Relaxed structures from a DFT study of interstitial Ar in Zn2SnO4 (P4122)

They can include metastable forms and reference structures, such as a clean host or a free molecule. Learned potentials proposed many of the starting structures, and made any amorphous part.

A periodic cell (ArO160Sn40Zn80, charge +3, atomic moments summing to 0.9 μB), relaxed in r2SCAN with forces of up to 0.12 eV/Å left:
281
Lattice="6.133 12.266 -8.6148 6.133 12.266 8.6148 12.266 -6.133 -8.6148" pbc="T T T"
Zn 17.03 6.155 -15.064
O 18.34 7.711 -15.129
O 16.808 3.201 -12.982
O 16.849 6.087 -12.974
O 16.826 9.342 -13.016
Zn 18.392 10.822 -12.986
Sn 15.347 4.739 -12.883
O 13.82 6.08 -12.868
O 13.844 9.341 -12.836
O 19.968 9.335 -12.844
Zn 16.844 7.706 -11.855
Zn 19.74 12.325 -11.109
O 15.192 10.687 -10.858
O 12.314 4.576 -10.818
O 15.202 4.587 -10.815
Zn 13.636 6.141 -10.762
Sn 13.697 9.197 -10.77
Sn 19.835 9.199 -10.773
O 12.324 10.698 -10.82
O 18.487 10.738 -10.819
Zn 13.634 -0.008 -10.741
O 12.333 1.576 -10.736
O 15.19 1.585 -10.689
Sn 13.701 3.094 -10.724
O 12.325 7.699 -10.705
O 15.2 7.715 -10.691
O 18.456 7.712 -10.723
O 21.269 13.784 -10.669
Zn 10.697 4.58 -9.688
Zn 16.859 4.567 -9.679
Zn 10.714 10.694 -9.677
Zn 16.828 10.661 -9.724
Zn 18.166 13.84 -8.874
O 13.832 0.06 -8.672
O 13.848 2.922 -8.676
O 13.831 6.188 -8.668
O 7.711 9.052 -8.68
O 13.847 9.051 -8.699
O 7.688 12.321 -8.663
O 13.81 12.311 -8.663
Sn 21.625 13.925 -8.66
O 19.907 15.072 -8.696
Zn 12.264 -4.742 -8.609
O 10.704 0.058 -8.574
Zn 12.261 1.376 -8.626
Sn 15.342 1.425 -8.623
O 10.704 6.188 -8.554
Zn 12.268 7.507 -8.606
Zn 18.398 7.455 -8.64
Sn 9.211 7.56 -8.606
Sn 15.33 7.553 -8.628
O 10.691 12.317 -8.559
O 16.814 12.343 -8.628
Zn 12.236 13.638 -8.634
Sn 15.264 13.697 -8.616
O 10.683 2.928 -8.545
O 16.841 6.189 -8.541
O 10.695 9.052 -8.522
O 16.809 9.054 -8.501
Ar 19.97 11.739 -8.506
O 16.794 15.227 -8.493
Zn 13.82 -1.567 -7.553
Zn 13.774 10.681 -7.553
Zn 7.69 4.559 -7.542
Zn 13.822 4.58 -7.534
Zn 7.711 10.712 -7.53
Zn 19.942 16.877 -7.471
Zn 19.917 9.716 -6.884
O 18.589 13.222 -6.905
O 9.338 1.575 -6.552
O 15.488 1.57 -6.558
Zn 16.865 12.113 -6.555
O 21.64 13.872 -6.591
O 9.331 -4.561 -6.539
Sn 10.818 -3.067 -6.48
Zn 10.886 -0.005 -6.478
O 12.19 1.57 -6.535
Sn 10.824 3.072 -6.48
Zn 10.888 6.132 -6.462
Zn 17.03 6.105 -6.467
O 6.074 7.711 -6.51
O 9.339 7.705 -6.538
O 12.204 7.695 -6.508
O 15.447 7.654 -6.537
O 18.39 7.736 -6.497
Sn 10.829 9.195 -6.452
Zn 10.889 12.263 -6.463
O 9.345 13.836 -6.547
O 12.226 13.831 -6.527
O 15.528 13.826 -6.546
Sn 10.839 15.318 -6.474
O 9.332 -1.579 -6.385
O 12.195 -1.574 -6.441
O 15.477 4.542 -6.38
O 9.332 4.556 -6.384
O 12.207 4.565 -6.405
Sn 16.884 9.123 -6.414
Sn 4.756 9.247 -6.41
O 6.103 10.739 -6.373
O 9.342 10.686 -6.371
O 12.2 10.696 -6.399
O 15.437 10.67 -6.381
Sn 16.81 15.457 -6.439
O 12.192 16.833 -6.399
O 21.597 16.806 -6.355
O 18.285 16.857 -6.409
Zn 16.999 18.459 -6.424
O 18.281 10.6 -6.343
O 15.377 16.893 -6.349
O 18.55 14.252 -6.014
Zn 13.824 1.588 -5.476
Zn 7.699 1.551 -5.396
Zn 7.71 7.702 -5.372
Zn 13.792 7.685 -5.362
Zn 7.696 13.812 -5.398
Zn 13.797 13.832 -5.355
Zn 19.952 19.968 -5.377
Zn 20.365 13.833 -5.082
O 10.715 -0.081 -4.369
O 13.837 -0.085 -4.42
O 4.598 3.186 -4.371
O 10.69 3.212 -4.401
O 16.816 3.189 -4.389
O 4.549 6.095 -4.375
O 10.699 6.071 -4.355
O 16.843 6.064 -4.367
O 10.689 9.339 -4.385
O 16.772 9.317 -4.361
O 10.709 12.208 -4.367
O 16.826 12.223 -4.44
O 10.695 15.461 -4.398
O 16.771 15.514 -4.381
Sn 9.208 16.929 -4.351
O 10.683 18.328 -4.363
Zn 6.138 -1.378 -4.305
Sn 9.196 -1.437 -4.318
Sn 9.195 4.705 -4.319
Sn 15.34 4.699 -4.321
Zn 6.141 4.765 -4.318
Zn 12.256 4.766 -4.325
O 7.694 6.076 -4.259
Sn 9.207 10.837 -4.303
Sn 15.32 10.836 -4.283
Zn 6.153 10.913 -4.277
Zn 12.262 10.888 -4.304
Zn 18.375 10.906 -4.283
O 13.834 12.213 -4.251
Zn 12.254 17.02 -4.301
Sn 15.293 17.015 -4.255
Zn 18.382 17.037 -4.28
O 16.815 18.355 -4.349
O 7.706 -0.053 -4.249
O 7.713 3.205 -4.235
O 13.854 3.19 -4.239
O 13.832 6.058 -4.235
O 7.709 9.347 -4.219
O 13.836 9.338 -4.221
O 7.715 12.221 -4.24
O 20.002 12.166 -4.22
O 13.833 15.484 -4.216
O 20.021 15.518 -4.164
O 13.791 18.366 -4.217
Zn 10.634 1.554 -3.316
Zn 10.748 19.939 -3.268
Zn 4.574 1.532 -3.214
Zn 4.598 7.696 -3.188
Zn 10.707 7.698 -3.236
Zn 16.825 7.667 -3.208
Zn 10.718 13.819 -3.242
Zn 16.843 13.832 -3.245
Zn 16.837 19.967 -3.202
O 9.026 16.862 -2.262
Zn 7.5 -0.009 -2.165
O 12.329 1.554 -2.183
Sn 7.555 3.073 -2.169
Sn 13.701 3.088 -2.198
O 2.928 4.525 -2.205
O 12.317 4.549 -2.19
O 15.206 4.518 -2.23
O 6.19 4.575 -2.215
O 9.055 4.555 -2.244
Zn 7.515 6.142 -2.159
Zn 13.636 6.137 -2.151
Sn 13.691 9.193 -2.151
Sn 19.818 9.181 -2.154
O 6.198 10.703 -2.203
O 9.069 10.694 -2.234
O 12.325 10.697 -2.208
O 15.189 10.688 -2.229
O 18.451 10.691 -2.227
Zn 7.515 12.267 -2.159
O 12.306 16.831 -2.194
O 15.166 16.832 -2.205
O 2.918 1.564 -2.073
O 6.2 1.56 -2.097
O 9.07 1.595 -2.062
O 6.206 7.705 -2.093
O 9.067 7.712 -2.068
O 12.319 7.688 -2.094
O 15.175 7.687 -2.063
O 18.451 7.68 -2.104
Sn 7.579 9.206 -2.148
Zn 13.634 12.263 -2.145
O 12.317 13.827 -2.092
O 15.193 13.846 -2.083
O 9.069 13.861 -2.082
Sn 13.686 15.327 -2.144
Zn 13.616 18.398 -2.119
O 15.18 19.959 -2.057
Sn 13.697 21.451 -2.134
O 12.287 19.971 -2.049
Zn 4.591 4.564 -1.059
Zn 10.676 4.649 -1.103
Zn 16.879 4.68 -1.106
Zn 10.713 10.692 -1.08
Zn 16.836 10.705 -1.075
Zn 10.69 16.838 -1.09
O 1.567 2.917 -0.09
O 7.706 2.942 -0.083
O 7.7 6.2 -0.068
O 13.829 9.049 -0.083
O 7.712 9.057 -0.077
O 7.713 12.283 -0.065
O 13.836 12.32 -0.057
O 7.69 15.077 -0.073
O 13.832 15.18 -0.077
Sn 3.059 1.425 0.001
O 4.576 6.188 0.048
O 13.83 6.16 -0.05
Zn 6.136 7.513 -0.001
Zn 12.263 7.508 0.004
Sn 9.198 7.574 0.001
Sn 15.315 7.566 0.008
Sn 9.223 13.645 -0.028
Zn 12.277 13.634 0.006
Sn 15.336 13.694 -0.011
O 10.631 18.506 0.042
O 13.832 18.452 -0.035
Zn 12.322 19.77 0.047
O 4.562 2.911 0.075
O 10.693 6.194 0.08
O 16.829 6.215 0.074
O 4.564 9.055 0.08
O 10.69 9.059 0.089
O 16.805 9.057 0.071
O 10.721 12.303 0.078
O 10.662 15.198 0.089
O 10.761 21.464 0.106
Zn 7.629 4.609 1.056
Zn 7.707 10.686 1.087
Zn 13.819 10.704 1.068
Zn 4.752 6.128 2.145
O 6.077 7.69 2.103
O 9.343 7.716 2.076
O 12.212 7.704 2.099
Sn 4.708 9.19 2.146
O 12.196 13.815 2.103
O 9.268 13.896 2.06
O 3.211 4.534 2.208
Sn 10.842 9.208 2.154
O 6.081 10.694 2.215
O 12.218 10.699 2.217
Zn 10.891 12.247 2.173
Sn 10.85 15.319 2.162
O 12.182 16.852 2.189
Zn 10.885 18.408 2.154
O 9.343 10.69 2.257
O 9.311 16.745 2.299
Zn 7.692 7.689 3.227
Zn 7.699 13.697 3.333
O 10.704 9.324 4.229
Zn 6.133 10.841 4.313
Sn 9.216 10.789 4.336
O 10.688 12.198 4.253
O 7.711 9.311 4.41
O 7.699 12.139 4.41
O 7.722 15.445 4.373
Sn 9.246 16.925 4.369
O 6.198 10.69 6.398
O 9.067 10.66 6.4
Zn 7.516 12.244 6.489

A periodic cell (ArO64Sn16Zn32, charge +3, atomic moments summing to 0.9 μB), relaxed in r2SCAN with forces of up to 0.80 eV/Å left:
113
Lattice="6.133 6.133 -8.6148 6.133 -6.133 -8.6148 -6.133 6.133 -8.6148" pbc="T T T"
Zn 4.734 6.093 -23.737
O 4.498 3.189 -21.614
Zn 6.2 4.702 -21.628
O 7.73 3.142 -21.474
O 4.513 6.002 -21.358
O 2.811 4.568 -19.576
O 6.315 4.574 -19.551
Sn 7.591 3.008 -19.398
Zn 4.602 5.327 -19.422
O 2.927 1.531 -19.25
O 6.176 1.532 -19.292
O 9.054 1.523 -19.295
O 2.893 7.713 -19.277
Ar 4.671 3.356 -17.562
O 4.137 5.989 -17.645
O 1.634 2.874 -17.295
O 7.678 2.868 -17.315
O 1.496 9.076 -17.308
O 4.527 0.049 -17.191
O 10.673 0.026 -17.185
Zn 6.205 1.147 -17.231
Sn 2.893 1.218 -17.212
Sn 9.19 1.405 -17.225
O 1.535 6.18 -17.247
Sn 2.931 7.65 -17.188
O 5.277 5.915 -16.842
Zn 7.693 4.522 -16.151
Zn 1.565 4.547 -16.139
Zn 1.506 10.633 -16.092
O 6.044 1.547 -15.213
O 3.227 1.6 -15.228
O 3.249 7.605 -15.165
Zn 4.746 -0.056 -15.072
O -0.084 1.513 -15.118
O 9.346 1.517 -15.144
Sn -1.442 3.038 -15.076
Zn -1.368 6.086 -15.068
O -0.052 7.664 -15.128
Sn -1.441 9.139 -15.054
O -0.051 4.52 -15.014
O 3.269 4.492 -14.961
O -0.108 10.678 -14.999
O 6.083 4.468 -14.923
Zn 4.796 6.132 -14.862
Sn 4.708 2.982 -14.813
Zn 1.515 1.544 -13.985
Zn 7.699 1.546 -14.011
Zn 1.551 7.636 -13.997
O 4.546 -2.961 -13.006
Sn 9.074 -1.489 -13.028
O 4.541 -0.077 -13.005
O -1.58 3.208 -13.008
O -1.581 6.047 -12.973
Sn 3.062 -1.479 -12.927
Zn 6.083 -1.413 -12.89
O 1.591 -0.078 -12.907
O 7.626 -0.077 -12.932
Zn -0.02 4.735 -12.919
Sn 3.033 4.668 -12.868
O 1.551 6.036 -12.863
O 4.553 6.027 -12.899
O 7.643 -2.984 -12.848
O 4.517 3.149 -12.843
O 1.562 3.166 -12.827
O 7.688 3.174 -12.84
Zn 6.138 4.728 -12.843
Zn -1.565 7.659 -11.853
Zn 4.55 1.45 -11.763
Zn -1.588 1.686 -11.823
Zn 4.568 7.69 -11.812
O 2.946 -1.629 -10.861
Sn 7.559 -3.104 -10.764
O 6.171 -1.616 -10.81
Zn 1.474 -0.029 -10.764
Zn 7.469 -0.04 -10.772
Sn 1.414 3.016 -10.766
Sn 7.517 3.039 -10.78
O -3.239 4.526 -10.843
O 0.042 4.518 -10.805
O 2.89 4.507 -10.82
O 6.149 4.528 -10.812
Zn 1.379 6.088 -10.777
O 6.187 -4.598 -10.691
O 2.899 1.525 -10.66
O 6.178 1.513 -10.69
O 0.024 1.499 -10.649
Zn 4.567 -1.605 -9.681
Zn -1.585 4.503 -9.718
Zn 4.54 4.533 -9.666
O 1.577 2.887 -8.685
O -4.719 6.061 -8.656
O 1.611 6.102 -8.673
Zn 6.054 -4.771 -8.627
O 1.606 0.031 -8.643
Zn 6.09 1.32 -8.611
Sn 3.1 1.399 -8.595
O 4.544 -3.246 -8.523
O 4.559 0.001 -8.544
Zn 0.14 1.501 -8.52
O -1.583 2.832 -8.519
O 4.549 2.889 -8.511
Zn 1.555 4.519 -7.533
O 3.204 1.541 -6.53
O -0.04 1.557 -6.457
O 3.196 -1.621 -6.371
Sn -1.433 3.033 -6.439
O -2.937 4.509 -6.397
O -0.075 4.542 -6.433
O 3.218 4.545 -6.419
Zn 1.59 1.519 -5.356
Sn 3.049 -1.455 -4.309
O 1.551 -0.09 -4.238
Zn 1.315 -0.044 -2.178

A periodic cell (ArO64Sn16Zn32, charge +3, atomic moments summing to 0.9 μB), relaxed in r2SCAN with forces of up to 0.28 eV/Å left:
113
Lattice="6.133 6.133 -8.6148 6.133 -6.133 -8.6148 -6.133 6.133 -8.6148" pbc="T T T"
Zn 4.687 6.149 -23.673
O 6.037 4.609 -23.637
O 4.517 3.196 -21.633
O 7.673 3.213 -21.457
Zn 6.12 4.704 -21.545
O 4.56 5.998 -21.472
Zn 4.602 6.765 -19.675
O 2.906 4.551 -19.46
O 6.162 1.539 -19.353
Sn 7.525 3.064 -19.393
O 6.158 4.581 -19.41
O 2.871 1.578 -19.311
O 9.015 1.573 -19.311
O 2.86 7.667 -19.253
Zn 4.536 4.447 -18.278
O 4.528 6.238 -17.4
O 7.665 0.061 -17.254
O 1.554 2.931 -17.309
O 7.67 2.92 -17.318
O 1.52 6.22 -17.268
O 1.536 9.099 -17.332
O 10.645 0.045 -17.194
O 4.54 0.063 -17.184
Sn 3.033 1.425 -17.249
Zn 6.099 1.376 -17.217
Sn 9.16 1.426 -17.249
Sn 2.998 7.608 -17.198
O 4.532 2.897 -17.125
Zn 1.609 4.593 -16.219
Zn 7.617 4.55 -16.193
Zn 1.521 10.703 -16.152
O -0.126 1.563 -15.215
O 3.185 1.569 -15.185
O 9.371 1.658 -15.183
O -0.114 4.662 -15.185
O 3.214 7.69 -15.158
Zn 4.737 0.019 -15.078
O 6.05 1.589 -15.117
Sn 4.666 3.07 -15.062
Zn -1.42 6.202 -15.121
Zn 4.742 6.167 -15.072
O -0.075 7.719 -15.124
Sn -1.445 9.226 -15.082
O 3.164 -1.57 -15.001
O 6.044 -1.54 -15.012
O 9.333 -1.54 -14.986
O 3.183 4.585 -14.977
O 6.024 4.599 -15.042
Zn 1.522 1.28 -14.205
Zn 7.679 1.573 -14.021
Zn 1.559 7.763 -14.037
O 0.522 3.489 -13.419
O 4.529 -2.906 -13.022
O 4.517 -0.032 -12.981
O 4.51 3.245 -12.994
O -1.695 6.142 -12.996
O 4.579 6.15 -12.974
Sn 3.044 -1.439 -12.933
Sn 9.152 -1.448 -12.925
Zn 6.105 -1.317 -12.931
O 1.527 -0.085 -12.866
O 7.695 -0.025 -12.886
O 1.731 3.017 -12.886
O 7.69 3.272 -12.878
Sn 3.119 4.806 -12.91
Zn 6.062 4.767 -12.914
O 1.624 6.153 -12.863
O 7.661 -2.897 -12.836
Zn -0.064 5.27 -12.697
Ar -1.709 2.655 -12.625
Zn 4.547 1.573 -11.852
Zn -1.626 7.801 -11.793
O 2.882 -1.566 -10.866
O -3.217 4.584 -10.938
O 2.882 4.562 -10.872
Sn 7.52 -3.046 -10.762
O 6.176 -1.526 -10.849
Zn 1.449 -0.018 -10.752
Zn 7.464 0.03 -10.771
Sn 7.551 3.078 -10.792
O 0.046 4.57 -10.815
O 6.172 4.582 -10.84
O 6.151 -4.541 -10.709
O 2.907 1.626 -10.67
O 6.162 1.601 -10.738
Zn 1.429 6.153 -10.682
O 0.13 1.536 -10.628
Sn 1.416 3.093 -10.642
Zn 4.545 -1.493 -9.786
Zn -1.617 4.588 -9.673
Zn 4.574 4.556 -9.688
Zn 6.094 -4.84 -8.681
O 4.502 -3.189 -8.702
O -4.587 6.177 -8.676
O 1.582 0.051 -8.635
O 4.545 0.059 -8.571
Zn 0.014 1.355 -8.552
Sn 3.061 1.441 -8.591
Zn 6.101 1.4 -8.642
O 1.58 2.949 -8.625
O -1.626 2.949 -8.543
O 4.541 2.931 -8.532
Zn 1.537 4.606 -7.481
Sn 4.739 -2.998 -6.742
O -0.104 1.587 -6.548
O 3.195 1.581 -6.527
Sn -1.462 3.104 -6.479
O 3.241 -1.612 -6.325
Zn 1.5 1.677 -5.432
Sn 2.846 -1.224 -4.364
O 1.397 0.082 -4.277
Zn -1.584 1.629 -3.223
Zn 1.302 0.029 -2.137

A periodic cell (ArO64Sn16Zn32, charge +2), relaxed in r2SCAN with forces of up to 0.15 eV/Å left:
113
Lattice="6.133 6.133 -8.6148 6.133 -6.133 -8.6148 -6.133 6.133 -8.6148" pbc="T T T"
O 4.547 3.243 -21.627
Zn 6.16 4.82 -21.598
O 4.57 6.132 -21.639
O 7.726 3.244 -21.463
Sn 3.08 4.745 -21.535
O 2.949 4.585 -19.46
O 6.234 4.617 -19.496
Sn 7.581 3.103 -19.403
O 2.93 1.604 -19.322
O 6.192 1.615 -19.324
O 9.058 1.613 -19.319
O 2.946 7.796 -19.337
Zn 4.674 4.617 -18.4
O 1.626 2.971 -17.363
O 1.632 6.254 -17.374
O 7.662 0.085 -17.287
Sn 9.162 1.424 -17.273
O 7.716 2.962 -17.318
Sn 3.081 7.669 -17.267
O 1.552 9.095 -17.316
O 10.632 0.046 -17.248
O 4.569 0.126 -17.162
Sn 3.044 1.445 -17.233
Zn 6.124 1.42 -17.239
O 4.511 6.192 -17.193
Zn -0.003 7.523 -17.213
O 4.487 3.035 -17.137
Zn 2.495 4.628 -16.783
Zn 7.632 4.62 -16.204
O 0.138 1.014 -15.455
Ar 0.388 4.815 -15.339
Zn 10.8 -0.119 -15.172
O 9.242 1.485 -15.154
O 3.233 1.63 -15.159
O 3.178 7.755 -15.183
Zn 4.745 0.031 -15.075
O 6.078 1.595 -15.148
Sn 4.739 3.099 -15.057
Zn 4.759 6.178 -15.068
O -0.126 7.662 -15.116
Sn -1.445 9.214 -15.079
O 9.32 -1.559 -15.001
O 3.199 -1.528 -14.989
O 6.06 -1.533 -15.019
O 3.287 4.608 -14.998
O 6.101 4.608 -15.004
O -0.049 10.648 -15.028
O 0.074 2.216 -14.624
Zn 1.531 7.747 -14.013
Zn 7.599 1.562 -13.939
Zn 1.82 1.633 -13.802
O 4.565 -2.894 -13.01
O 4.575 -0.017 -12.975
O 4.521 3.244 -12.998
O -1.603 3.348 -12.976
O -1.582 6.12 -12.986
O 4.545 6.122 -12.982
O 7.71 -2.874 -12.855
Sn 3.088 -1.405 -12.911
Zn 6.128 -1.359 -12.923
Sn 3.048 4.768 -12.917
Zn 6.102 4.802 -12.914
O 1.502 6.103 -12.879
O 1.6 -0.022 -12.84
O 7.693 -0.04 -12.846
O 7.707 3.245 -12.848
O 1.552 3.329 -12.779
Zn -0.091 4.839 -12.644
Zn -1.537 1.583 -11.847
Zn 4.579 1.595 -11.844
Zn -1.559 7.775 -11.823
O 6.175 4.598 -10.851
Sn 7.572 -3.045 -10.808
O 2.956 -1.559 -10.835
O 6.194 -1.546 -10.805
Zn 1.396 0.046 -10.776
Zn 7.49 0.052 -10.801
Sn 7.543 3.103 -10.766
O -3.222 4.6 -10.834
O 2.911 4.621 -10.842
Zn 1.393 6.183 -10.755
O 6.173 -4.524 -10.748
O 0.063 1.614 -10.713
O 2.925 1.626 -10.697
O 6.176 1.598 -10.701
Sn 1.434 3.124 -10.724
O 0.045 4.619 -10.699
Zn 4.589 -1.53 -9.67
Zn 4.564 4.553 -9.728
Zn -1.61 4.635 -9.636
Zn 6.076 -4.799 -8.777
O -4.531 6.167 -8.764
O 1.554 0.101 -8.685
O 1.579 2.956 -8.683
Zn -0.012 1.414 -8.62
Sn 3.058 1.472 -8.641
O 4.541 0.066 -8.488
O 4.551 2.936 -8.535
O -1.564 2.976 -8.534
O 4.54 -3.204 -8.413
Zn -4.58 4.627 -7.54
Zn 1.524 4.606 -7.542
O 3.117 1.662 -6.553
O -0.094 1.599 -6.541
Sn -1.458 3.108 -6.462
Sn 4.385 -3.137 -6.372
O 3.19 -1.495 -6.363
Zn 4.455 0.186 -6.382
Zn 1.48 1.633 -5.388
Sn 3.005 -1.351 -4.25
O 1.53 0.013 -4.259
Zn -1.581 1.601 -3.259
Zn 1.373 0.031 -2.168

A periodic cell (ArO64Sn16Zn32, charge +3, net moment 1 μB), relaxed in HSE06 with forces of up to 0.17 eV/Å left:
113
Lattice="6.133 6.133 -8.6148 6.133 -6.133 -8.6148 -6.133 6.133 -8.6148" pbc="T T T"
Zn 4.71 6.147 -23.686
O 6.014 4.573 -23.613
O 4.496 3.202 -21.617
O 4.507 6.054 -21.58
O 7.709 3.173 -21.454
Zn 6.083 4.728 -21.531
Zn 4.575 7.672 -20.48
O 6.17 4.523 -19.465
O 2.819 4.557 -19.532
Sn 7.556 3.047 -19.391
O 2.902 1.621 -19.296
O 6.155 1.581 -19.333
O 9.024 1.577 -19.281
O 2.802 7.714 -19.263
Zn 4.5 4.134 -18.621
O 4.031 6.041 -17.659
O 7.666 0.099 -17.284
O 1.531 2.85 -17.319
O 7.669 2.946 -17.322
Sn 3.121 7.944 -17.294
O 1.492 9.09 -17.332
O 10.654 0.106 -17.154
Sn 3.02 1.393 -17.244
Zn 6.1 1.397 -17.227
Sn 9.155 1.465 -17.224
O 4.524 0.067 -17.146
O 4.489 2.892 -17.134
Ar 1.386 5.763 -16.979
O 5.133 5.923 -16.973
Zn 7.638 4.587 -16.15
Zn 1.495 3.632 -15.531
O 3.244 7.681 -15.308
O 9.293 1.573 -15.163
O 3.078 1.671 -15.177
O -0.08 7.732 -15.195
Zn 4.725 0.019 -15.06
O -0.072 1.632 -15.109
O 5.995 1.592 -15.134
Sn 4.663 3.085 -15.066
Zn -1.396 6.134 -15.096
Sn -1.484 9.21 -15.05
O 9.308 -1.582 -14.998
O 6.04 -1.536 -15.021
Sn -1.54 3.056 -15.041
O 6.019 4.589 -14.976
O -0.13 4.498 -14.944
O 3.163 4.518 -14.942
Zn 4.793 6.224 -14.856
Zn 7.635 1.596 -14.054
Zn 1.494 7.674 -13.991
Zn 1.503 1.452 -13.897
O 4.508 -2.932 -12.998
Sn 9.139 -1.444 -12.973
O 4.509 -0.074 -12.983
O 7.654 -0.06 -12.981
O -1.673 3.183 -12.981
O 4.523 3.206 -12.995
O -1.606 6.065 -12.994
Sn 3.024 -1.45 -12.892
Zn 6.081 -1.404 -12.935
Sn 3.044 4.691 -12.88
Zn 6.098 4.741 -12.902
Zn -0.048 4.766 -12.896
O 1.552 6.059 -12.887
O 4.519 6.077 -12.915
O 7.65 -2.915 -12.839
O 1.517 -0.112 -12.808
O 1.56 3.183 -12.836
O 7.666 3.217 -12.847
Zn 4.488 1.556 -11.871
Zn -1.59 7.662 -11.866
Zn 4.528 7.707 -11.799
Zn 7.406 0.092 -11.054
O -3.237 4.531 -10.854
Sn 7.503 -3.059 -10.776
O 2.891 -1.591 -10.84
O 6.184 -1.511 -10.807
Sn 1.405 3.062 -10.772
Sn 7.487 3.128 -10.826
O 0.055 4.569 -10.845
O 2.877 4.551 -10.849
O 6.139 4.593 -10.812
Zn 1.36 6.146 -10.767
O 6.157 -4.542 -10.713
Zn 1.317 -0.017 -10.705
O 2.886 1.59 -10.668
O 6.16 1.594 -10.701
O 0.006 1.58 -10.637
Zn -1.548 4.694 -9.758
Zn 4.535 -1.538 -9.671
Zn 4.504 4.655 -9.689
Zn 5.932 1.684 -8.691
O 1.595 2.98 -8.705
O -4.606 6.176 -8.684
Zn 6.08 -4.754 -8.625
O 1.566 0.103 -8.639
O 4.586 0.135 -8.577
Sn 3.051 1.455 -8.613
O 4.501 -3.181 -8.496
Zn 0.162 1.591 -8.496
O -1.474 3.018 -8.524
O 4.468 3.014 -8.513
Zn 1.538 4.636 -7.538
Zn -4.642 4.655 -7.477
O 3.191 1.591 -6.554
O -0.075 1.629 -6.468
O 3.158 -1.568 -6.367
Sn -1.431 3.119 -6.41
O -2.969 4.524 -6.358
Zn 1.58 1.563 -5.343
Sn 3.029 -1.422 -4.315
O 1.534 -0.067 -4.235
Zn 1.333 0.03 -2.164

A periodic cell (ArO64Sn16Zn32, charge +2), relaxed in HSE06 with forces of up to 0.22 eV/Å left:
113
Lattice="6.133 6.133 -8.6148 6.133 -6.133 -8.6148 -6.133 6.133 -8.6148" pbc="T T T"
Zn 4.716 6.147 -23.686
O 6.017 4.574 -23.619
O 4.501 3.202 -21.617
O 4.509 6.06 -21.589
O 7.697 3.173 -21.456
Zn 6.081 4.731 -21.521
Zn 4.554 7.669 -20.462
O 6.164 4.524 -19.456
O 2.812 4.571 -19.536
Sn 7.546 3.046 -19.39
O 2.894 1.619 -19.296
O 6.163 1.566 -19.333
O 9.03 1.576 -19.284
O 2.788 7.745 -19.312
Zn 4.502 4.327 -18.49
O 3.922 6.085 -17.668
O 7.676 0.084 -17.283
O 1.527 2.847 -17.314
O 7.668 2.933 -17.322
Sn 3.136 7.896 -17.316
O 1.5 9.072 -17.333
O 4.527 0.068 -17.16
O 10.659 0.102 -17.156
Sn 3.032 1.405 -17.247
Zn 6.102 1.39 -17.229
Sn 9.16 1.465 -17.228
O 4.497 2.902 -17.136
Ar 1.314 5.759 -16.983
O 5.101 6.026 -16.856
Zn 7.631 4.58 -16.144
Zn 1.501 3.644 -15.533
O 3.204 7.738 -15.292
O 9.291 1.571 -15.166
O 3.089 1.653 -15.177
O -0.082 7.733 -15.196
Zn 4.708 0.01 -15.063
O -0.067 1.629 -15.11
O 5.992 1.569 -15.137
Sn 4.675 3.083 -15.068
Zn -1.395 6.136 -15.094
O 3.168 -1.591 -14.976
O 9.309 -1.585 -14.997
O 6.034 -1.536 -15.026
Sn -1.541 3.052 -15.04
Sn -1.48 9.208 -15.049
O -0.129 4.492 -14.936
O 3.157 4.493 -14.932
O 6.075 4.524 -14.931
Zn 4.791 6.193 -14.914
Zn 7.629 1.604 -14.056
Zn 1.527 7.677 -14.019
Zn 1.512 1.451 -13.897
O 4.514 -2.929 -12.996
Sn 9.144 -1.445 -12.966
O 4.506 -0.072 -12.977
O 7.654 -0.058 -12.992
O -1.667 3.183 -12.98
O 4.52 3.197 -12.989
O -1.604 6.074 -12.987
Sn 3.028 -1.46 -12.9
Zn 6.08 -1.399 -12.943
Sn 3.045 4.684 -12.884
Zn -0.046 4.772 -12.892
Zn 6.105 4.754 -12.909
O 1.557 6.062 -12.891
O 4.517 6.079 -12.943
O 7.653 -2.911 -12.841
O 1.522 -0.115 -12.812
O 1.554 3.18 -12.838
O 7.671 3.218 -12.847
Zn 4.493 1.554 -11.863
Zn -1.589 7.678 -11.849
Zn 4.536 7.706 -11.818
Zn 7.434 0.094 -11.058
O -3.241 4.549 -10.854
Sn 7.511 -3.048 -10.775
O 2.892 -1.6 -10.849
O 6.182 -1.51 -10.816
Sn 1.398 3.056 -10.771
Sn 7.494 3.126 -10.824
O 0.055 4.57 -10.843
O 2.877 4.551 -10.848
O 6.14 4.595 -10.815
Zn 1.365 6.143 -10.77
O 6.161 -4.538 -10.716
Zn 1.314 -0.026 -10.704
O 0.018 1.574 -10.675
O 2.89 1.594 -10.667
O 6.161 1.589 -10.705
Zn -1.554 4.676 -9.754
Zn 4.532 -1.532 -9.681
Zn 4.506 4.65 -9.694
O 1.621 0.061 -8.654
Zn 5.938 1.687 -8.692
O 1.567 2.946 -8.7
O -4.597 6.175 -8.682
Zn 6.087 -4.757 -8.626
O 4.593 0.134 -8.579
Sn 3.052 1.45 -8.611
O 4.506 -3.178 -8.5
Zn 0.126 1.478 -8.52
O -1.497 3.027 -8.533
O 4.469 3.015 -8.516
Zn -4.629 4.638 -7.483
Zn 1.527 4.61 -7.539
O 3.196 1.589 -6.551
O 3.17 -1.562 -6.364
O -0.062 1.645 -6.439
Sn -1.434 3.107 -6.417
Zn 1.572 1.569 -5.348
Sn 3.032 -1.422 -4.311
O 1.548 -0.056 -4.23
Zn 1.342 0.032 -2.163
